Zr4C2SbS(11-20) surface (space group P-6m2, No. 187), 8.5 Å film
functional: SG4
mean density of states in a window of roughly ±0.2 eV centred on E_F: 0.541 states/eV per atom

CdO (space group R3m, No. 160), F on the O site (site 1 of 3), 1 in 12
functional: LDA
remark: doubtful: it includes the strain energy of another functional's geometry
ΔE_sub: -1.01 eV

Ir7Al (space group Fm-3m, No. 225)
functional: LDA
mean density of states in a window of roughly ±0.4 eV centred on E_F: 0.825 states/eV per atom

In2PSb(010) surface (space group Cm, No. 8), 10.9 Å film
functional: HSE06
calculated minimum direct band gap: 1.425 eV

CsGeO6I (space group P312, No. 149)
functional: revPBE0
calculated widest band gap in the vicinity of the Fermi level: 5.515 eV
calculated energy of the lowest unoccupied state relative to the highest occupied state: 5.515 eV

MgAs2O6 (space group P-31m, No. 162)
functional: SevenNet-l3i5 (machine-learned potential)
E_f: -1.59 eV per atom

PuBr3-type NdBr3, isolated sheet, 1 layer
functional: rVV10
IP: 6.71 eV

TaCo3 (space group P6_3/mmc, No. 194), Cu on the Co site, 1 in 18
functional: LDA
remark: doubtful: it includes the strain energy of another functional's geometry
ΔE_sub: 0.53 eV